DFT results

FeMnO<sub>2</sub> (I-42d, tetragonal) (temperature: 300) was studied in PET-OMat, anharmonic (SCPH), static frequency at 300 K, on a structure that the potential relaxed and DFT didn't, where its static frequency of the lowest Γ-point optical phonon at 300 K from SCPH with a machine-learned potential equals 85 cm-1.